At the r2SCAN level, orthorhombic SrRh2O4 (Pmmn) shows an elastic constant (C44) of 43.0 GPa, an elastic constant (C55) of 72.2 GPa and an elastic constant (C66) of 24.3 GPa.
According to r2SCAN, GaVO4 (Pnc2) has an elastic constant (C11) of 384 GPa, an elastic constant (C12) of 153 GPa, an elastic constant (C13) of 134 GPa, an elastic constant (C22) of 311 GPa, an elastic constant (C23) of 136 GPa and an elastic constant (C33) of 275 GPa.
At the r2SCAN level, Ca3AuSn3Ge2 (P-62m) shows an elastic constant (C11) of 72.1 GPa, an elastic constant (C12) of 67.4 GPa, an elastic constant (C13) of 29.5 GPa, an elastic constant (C33) of 111 GPa and an elastic constant (C44) of 16.8 GPa.
According to r2SCAN, monoclinic Cd2P3Cl (C2/c) has an elastic constant (C11) of 88.7 GPa, an elastic constant (C12) of 46.5 GPa, an elastic constant (C13) of 25.0 GPa, an elastic constant (C22) of 75.7 GPa, an elastic constant (C23) of 29.3 GPa and an elastic constant (C33) of 84.8 GPa.
According to r2SCAN+rVV10, CsSiTe3 (Cc) has an elastic constant (C11) of 20.5 GPa, an elastic constant (C12) of 11.9 GPa, an elastic constant (C13) of 6.0 GPa, an elastic constant (C22) of 29.4 GPa, an elastic constant (C23) of 8.4 GPa and an elastic constant (C33) of 32.1 GPa.
At the r2SCAN level, monoclinic Ta2CrMn8Al (Cm) shows an elastic constant (C44) of 78.6 GPa, an elastic constant (C55) of 77.2 GPa, an elastic constant (C66) of 93.5 GPa, an elastic constant (C15) of 5.9 GPa, an elastic constant (C25) of -0.3 GPa and an elastic constant (C35) of -0.7 GPa.
At the r2SCAN level, trigonal Ca4Cr7Al51 (P-3m1) shows an elastic constant (C11) of 162 GPa, an elastic constant (C12) of 44.1 GPa, an elastic constant (C13) of 44.0 GPa, an elastic constant (C33) of 143 GPa, an elastic constant (C44) of 58.2 GPa and an elastic constant (C14) of 2.1 GPa.
At the r2SCAN level, ZrRhIn5 (P4/mmm) shows an elastic constant (C11) of 155 GPa, an elastic constant (C12) of 51.1 GPa, an elastic constant (C13) of 70.5 GPa, an elastic constant (C33) of 153 GPa, an elastic constant (C44) of 36.8 GPa and an elastic constant (C66) of 33.9 GPa.
According to r2SCAN, Ba3Bi2O6 (P-1) has an elastic constant (C11) of 69.2 GPa, an elastic constant (C12) of 17.3 GPa, an elastic constant (C13) of 28.6 GPa, an elastic constant (C22) of 69.1 GPa, an elastic constant (C23) of 35.0 GPa and an elastic constant (C33) of 50.8 GPa.
At the r2SCAN+U level, triclinic Fe(SO4)2 (P1) shows an elastic constant (C24) of -2.4 GPa, an elastic constant (C25) of -3.4 GPa, an elastic constant (C26) of -0.5 GPa, an elastic constant (C34) of 2.7 GPa, an elastic constant (C35) of 1.9 GPa and an elastic constant (C36) of -2.8 GPa.
At the r2SCAN level, Y2GeSi (Amm2) shows an elastic constant (C11) of 174 GPa, an elastic constant (C12) of 68.5 GPa, an elastic constant (C13) of 21.8 GPa, an elastic constant (C22) of 168 GPa, an elastic constant (C23) of 40.4 GPa and an elastic constant (C33) of 201 GPa.
According to r2SCAN, Mg3IrGa3 (C2/m) has an elastic constant (C11) of 130 GPa, an elastic constant (C12) of 55.5 GPa, an elastic constant (C13) of 47.8 GPa, an elastic constant (C22) of 62.2 GPa, an elastic constant (C23) of 60.5 GPa and an elastic constant (C33) of 105 GPa.
At the r2SCAN level, tetragonal HoNi10Si2 (P4/nmm) shows an elastic constant (C11) of 314 GPa, an elastic constant (C12) of 102 GPa, an elastic constant (C13) of 137 GPa, an elastic constant (C33) of 326 GPa, an elastic constant (C44) of 72.8 GPa and an elastic constant (C66) of 83.2 GPa.
At the r2SCAN+rVV10 level, tetragonal AgGaSiSe4 (I-4) shows an elastic constant (C11) of 59.4 GPa, an elastic constant (C12) of 20.7 GPa, an elastic constant (C13) of 35.9 GPa, an elastic constant (C33) of 52.9 GPa, an elastic constant (C44) of 25.4 GPa and an elastic constant (C66) of 19.0 GPa.
According to r2SCAN, Ag2RhF5 (Cmcm) (remark: elastically unstable) has an elastic constant (C44) of 12.3 GPa, an elastic constant (C55) of 5.3 GPa and an elastic constant (C66) of -15.4 GPa.
At the r2SCAN level, YNb2N4 (Cmcm) shows an elastic constant (C11) of 508 GPa, an elastic constant (C12) of 149 GPa, an elastic constant (C13) of 134 GPa, an elastic constant (C22) of 456 GPa, an elastic constant (C23) of 183 GPa and an elastic constant (C33) of 402 GPa.